Simulation summary

Within HSE06, Ti₃NbPdPt (I4/mmm) is found to have a mean density of states in a window of roughly ±0.4 eV centred on EF of 0.800 states/eV per atom and a maximum phonon frequency at Γ (simulation cell) of 294.3 1/cm.